DFT results

When a recoiling O atom in disilicon dinitride oxide (sinoite-type, a > b > c, coordinated by 2 Si, 200-atom cell, T = 0 K, initial velocity ~3° off [01̄0], 100° from a bond vector toward a neighbor, one run at a recoil energy of 13.1 eV) is calculated with r²SCAN molecular dynamics, the number of vacant N sites left is 0.00, the number of vacant O sites left is 1, the number of vacant Si sites left is 0.00, the number of atoms left out of place (interstitial, shifted or on another element's site) is 1, the number of atoms that took a like atom's site is 0.00 and the final distance of the struck atom from its site is 3.1 Å.